Compound	Space group	System	Theory	Result
Hf3 O8 Sn1	P-43m, no. 215	-	HSE06@PBE	theoretical bandgap 5.50 eV
C3 Hf2 N1 Ti2	R3m, no. 160	+0.8% uniaxial strain along [1-100]	PET-OMAD-S (machine-learned potential)	average volume per atom 11.0 Å3/atom
SnGe3O8	P3m1	on the lattice of SnSi3O8	DFT-PBE	CBM effective mass 0.47 m_0
Ba2LaNbO6	C2/m	-3.6% biaxial strain in the (001) plane, other dimensions held	PET-OMAD-S (machine-learned potential)	strain energy Es 33.55 meV/atom; ⟨σ∥⟩ (tension positive) -10.00 GPa